The initial uptake of tetraisopropoxohafnium with no inhibitor on amorphous MoO3 with 4.1 OH per nm² (a model of molybdenum's native oxide) versus amorphous SiO2 with 4.1 OH per nm² (precursor at 10 Pa) was studied in transition-state theory on r2SCAN+rVV10 (no better than guessing on published processes) (remark: this method missed its lab check on sticking probabilities; first steps on ideal surfaces, not a film's selectivity; one patch of a glass that a learned potential made; the slab has a lower form; this approach missed its lab check on selectivity; uptake on oxidised Mo may be too high), where its log₁₀ of the uptake-rate ratio of oxidized Mo to SiO$_2$ at 150 °C equals 0.0, its log₁₀ of the uptake-rate ratio of oxidized Mo to SiO$_2$ at 250 °C equals 0.0 and its log₁₀ of the uptake-rate ratio of oxidized Mo to SiO$_2$ at 350 °C equals 0.0.